DFT results

Q: What does LAK on r2SCAN geometries give for a Ga atom (bonded to 4 O at 1.85 to 1.89 Å) in amorphous mixed oxide of indium, gallium and zinc in the atomic proportions 1:4:1 (pristine, quenched model 3) (remark: such values missed their lab check; a learned potential made the glass)?
A: The ⁷¹Ga quadrupolar coupling constant C_Q is 16.9 MHz.

Task: estimate the r2SCAN with semicore states result for a Ga atom (bonded to 4 O at 1.83 to 1.86 Å) in amorphous Ga-Zn-O with Ga:Zn = 2:1 (pristine, quenched model 6) (remark: such values missed their lab check; a learned potential made the glass).
Answer: ⁷¹Ga quadrupolar coupling constant C_Q 19.3 MHz

Task: estimate the LAK on r2SCAN geometries result for a Ga atom (bonded to 5 O; 2.34 Å from the defect) at interstitial H (charge -1; as a hydroxyl; nearest metals Ga at 2.3 Å, In at 2.5 Å, In at 2.5 Å, In at 2.8 Å and Ga at 3.1 Å) in amorphous In-Ga-O with In:Ga = 1:2 (remark: such values missed their lab check; a learned potential made the glass; metals trap two of the electrons, and in HSE06 such forms are almost never as stable as charge +1; includes a lasting rearrangement of the glass).
Answer: ⁷¹Ga quadrupolar coupling constant C_Q 18.7 MHz

Q: What does r2SCAN with semicore states give for a Ga atom (bonded to 4 O at 1.83 to 1.89 Å) in amorphous Ga-Zn-O with Ga:Zn = 5:1 (pristine, quenched model 5) (remark: such values missed their lab check; a learned potential made the glass)?
A: The ⁷¹Ga quadrupolar coupling constant C_Q is 11.4 MHz.

Q: What does r²SCAN give for a Ga atom (bonded to 4 O; 3.96 Å from the defect) at an O vacancy (charge 0; the missing O was bonded to 3 Ga; nearest metals Ga at 1.5 Å, Ga at 2.0 Å, Ga at 2.1 Å, In at 3.5 Å and Ga at 3.7 Å) in amorphous In-Ga oxide (In:Ga = 1:5) (remark: such values missed their lab check; a learned potential made the glass)?
A: The ⁷¹Ga quadrupolar coupling constant C_Q is 15.7 MHz and the quadrupolar asymmetry parameter ηQ is 0.71.

Task: estimate the LAK on r2SCAN geometries result for a Ga atom (bonded to 4 O at 1.83 to 1.93 Å) (the lower in coupling of 2 such) in amorphous In-Ga-Zn oxide (In:Ga:Zn = 2:3:1) (defect-free, quenched sample 4) (remark: such values missed their lab check; a learned potential made the glass; the sign means little, as η is near 1).
Answer: ⁷¹Ga quadrupolar coupling constant C_Q 14.8 MHz